According to r2SCAN+rVV10, a neutral Te vacancy (next to 3 Sb) in a sheet of ScSbSe2Te (30-atom cell) has a theoretical widest gap near the Fermi level of 0.438 eV and a theoretical gap between filled and empty levels of 0.438 eV.
According to HSE06+D3(BJ), HgSb13Se7Te14 (No. 146) has a theoretical widest gap near the Fermi level of 0.490 eV and a theoretical gap between filled and empty levels of 0.000 eV.
At the DSH level, Ca3SiO5 (tricalcium silicate) (No. 186) shows a theoretical widest gap near the Fermi level of 6.206 eV and a theoretical gap between filled and empty levels of 6.206 eV.
According to DFT (r2SCAN), the Sn(Sb) defect (site 1 of 2) in ordered AlAs0.5Sb0.5 (No. 25) (1 in 12) has a theoretical widest gap near the Fermi level of 0.677 eV and a theoretical gap between filled and empty levels of 0.000 eV.
According to HISS, the V(Se)^0 defect in Rb2CoSe2 (No. 72) (30-atom cell) (remark: not the ground state) has a theoretical widest gap near the Fermi level of 1.866 eV, a theoretical gap between filled and empty levels of 1.866 eV, a net spin moment of the cell of 16 μB and a largest spin moment on one atom of 2.641 μB.
According to HISS, the Br(S) defect (site 1 of 3) in wurtzite-stannite copper cadmium tin sulfide (1 in 16) (remark: doubtful) has a theoretical widest gap near the Fermi level of 0.810 eV. Measurements on undoped Cu2CdSnS4 (tetragonal, I-42m) find a band gap of 1.38 eV.
At the r2SCAN+SOC level, the Ti(Sc) defect (site 1 of 2) in Sc2GaAl3N6 (No. 99) (1 in 8) shows a theoretical widest gap near the Fermi level of 0.705 eV and a theoretical gap between filled and empty levels of 0.000 eV.
At the hybrid DFT (HSE06) level, ScZn2SbO6 (No. 146) shows a theoretical widest gap near the Fermi level of 4.563 eV and a theoretical gap between filled and empty levels of 4.563 eV.
At the HISS level, the Ge(Cd) defect in wurtzite-stannite Cu2CdSiS4 (1 in 4) shows a theoretical widest gap near the Fermi level of 2.881 eV and a theoretical gap between filled and empty levels of 2.881 eV. In experiments on undoped Cu2CdSiS4 (wurtz-stannite, Pmn21), the band gap is 2.45 eV (300 K, indirect).
According to hybrid DFT (HSE06), the Fe(Ge) defect in GeAs2Te4 (No. 166) (14.3% Fe) (remark: doubtful: the k-points may have missed a band edge, or a crossing of bands) has a theoretical widest gap near the Fermi level of 0.972 eV and a theoretical gap between filled and empty levels of 0.972 eV.
According to DFT (PBEsol), the Si(In) defect in ordered In0.5Ga0.5F3 (No. 148) (1 in 4) has a theoretical widest gap near the Fermi level of 4.138 eV and a theoretical gap between filled and empty levels of 0.000 eV.
At the r2SCAN+D4 level, the Ba(Rb)^0 defect in RbBaHgBi (No. 216) (32-atom cell) shows a theoretical widest gap near the Fermi level of 0.897 eV and a theoretical gap between filled and empty levels of 0.000 eV.
According to MS2, the Pt(Mo) defect in scheelite-type barium molybdate (1 in 4) has a theoretical widest gap near the Fermi level of 1.486 eV and a theoretical gap between filled and empty levels of 1.486 eV. When undoped BaMoO4 (scheelite, I41/a) is measured, the optical gap is 4.47 eV (powder, ball-milled 30 min at 850 rpm, crystallite size 27 nm, UV-Vis absorption).
According to GLLB-SC, B6PAs3Sb2 (No. 156) has a theoretical widest gap near the Fermi level of 0.703 eV and a theoretical gap between filled and empty levels of 0.703 eV.
At the DFT (LDA) level, ZnS (P3m1) shows a theoretical widest gap near the Fermi level of 1.949 eV and a theoretical gap between filled and empty levels of 1.949 eV. Experiment gives ZnS (phase not stated) a band gap of 3.7 eV (0 K).
According to DFT (r2SCAN), a freestanding sheet of ZrBrCl has a theoretical widest gap near the Fermi level of 0.641 eV and a theoretical gap between filled and empty levels of 0.641 eV.
According to MS-B86bl, the Te(In) defect in zinc-blende indium nitride (1 in 16) has a theoretical widest gap near the Fermi level of 0.612 eV and a theoretical gap between filled and empty levels of 0.000 eV. Measurements on undoped InN (zincblende, F-43m) find a band gap of 0.61 eV (direct).
At the revPBE0 level, the Mo(Ge) defect in GeCu2O4 (No. 70) (1 in 4) shows a theoretical widest gap near the Fermi level of 1.998 eV, a theoretical gap between filled and empty levels of 0.798 eV, a net spin moment of the cell of 0.000 μB and a largest spin moment on one atom of 0.735 μB.
At the hybrid DFT (HSE06) level, CaScAuTe3 (No. 11) shows a theoretical widest gap near the Fermi level of 0.668 eV and a theoretical gap between filled and empty levels of 0.668 eV.
At the N12 level, SiN2 (No. 205) shows a theoretical widest gap near the Fermi level of 5.202 eV and a theoretical gap between filled and empty levels of 5.202 eV.
At the hybrid DFT (HSE06) level, melilite-type Sr2MnGe2OS6 (remark: not the ground state) shows a theoretical widest gap near the Fermi level of 3.193 eV, a theoretical gap between filled and empty levels of 3.193 eV and a largest spin moment on one atom of 4.457 μB. Measurements on it find a band gap of 3.51 eV (tetragonal).
According to hybrid DFT (HSE06), the Cl(Se) defect in Y2CSe (No. 194) (1 in 8) has a theoretical widest gap near the Fermi level of 0.538 eV and a theoretical gap between filled and empty levels of 0.000 eV.
At the B3LYP level, the Al(In)^0 defect in ordered In0.5Al0.5S (No. 62) (32-atom cell) shows a theoretical widest gap near the Fermi level of 1.849 eV and a theoretical gap between filled and empty levels of 1.849 eV.
At the hybrid DFT (HSE06) level, the H(F) defect in ScF3 (scandium fluoride) (No. 221) (1 in 24) shows a theoretical widest gap near the Fermi level of 6.000 eV and a theoretical gap between filled and empty levels of 6.000 eV.